Computed values

Crystal & Space group & System & Theory & Result & experiment \\
\hline
orthorhombic CuTe & - & - & r²SCAN+D4 & calculated density 6.95 g/cm^3; energy relative to the most stable decomposition products 9 meV/atom; total DOS at the Fermi energy 0.36 per eV per atom & density 7.1 g/cm³ (vulcanite, calculated from X-ray cell) \\
Sc$_2$Nb$_2$AlC$_3$ & P6$_3$/mmc, no. 194 & spin-orbit: if heavy & phonons alone in r²SCAN, at 300 K & resistivity due to phonon scattering at room temperature, calculated with the r2SCAN functional and any correction for spin-orbit interaction 47.12 micro-ohm cm; r2SCAN electron mean free path at room temperature, including any spin-orbit correction 5.4 nm & - \\